[GGA-PBEsol] hexagonal LaAuSi in #187: density of states within about 0.4 eV of the Fermi level = 0.691 states/eV per atom
[rev-vdW-DF2] (110) orthorhombic Sr₃Pd₂As₃ surface in #63, slab thickness = 8.1 Å (remark: doubtful: it includes the strain energy of another functional's geometry): surface energy = 1.1 J/m2